Crystal, Symmetry, Functional, Volume per atom [Å^3/atom]
VMo2Rh9, P4/mmm, DFT-r2SCAN, 13.8
CsKCoCl4, P2_1/m, r2SCAN+U+rVV10, 29.4
Cs3TbY2S6, C2/m, r2SCAN+rVV10, 28.7
Pd2Pt7GaSb2, Cmmm, DFT-r2SCAN, 16.5
KAgSeO4, P31c, DFT-r2SCAN, 17.8
La4CBi2, I4/mmm, r2SCAN+rVV10, 31.6
CuNiSnO4, Imma, r2SCAN+U, 11.4
SrPtGeO6, P-31c, DFT-r2SCAN, 13.5
Sr3Ni3Si7, Amm2, DFT-r2SCAN, 17.8
C20H12Cd3N2O12, P-1, r2SCAN+rVV10, 9.7
Hf5SnGe2, I4/mcm, DFT-r2SCAN, 19.9
Zr2CoP, Amm2, DFT-r2SCAN, 16.8